Computed values

Ag2HgGeSe4 [I-4], temperature: 300 by Boltzmann equation in PET-MAD, on a structure that the potential relaxed and DFT didn't → mean width of the phonons, as a share of their frequency, at 300 K by the Boltzmann equation in a learned potential 14.40 %
Rb2I4O11 [P2_1], temperature: 300 by Boltzmann equation in PET-MAD, on a structure that the potential relaxed and DFT didn't → mean width of the phonons, as a share of their frequency, at 300 K by the Boltzmann equation in a learned potential 9.30 %